reaction MoO2Cl2(g) + 3 SiH4(g) → Mo(s) + SiCl2(g) + 2 SiO(g) + 6 H2(g) | r2SCAN+rVV10//rev-vdW-DF2 (remark: this method missed its lab check, putting depositions too far uphill) | ΔE_elec of reaction 3.91 eV | reaction free energy at 200 °C with each gas at 1 bar 0.64 eV | reaction free energy at 300 °C with each gas at 1 bar 0.02 eV | reaction free energy at 400 °C with each gas at 1 bar -0.61 eV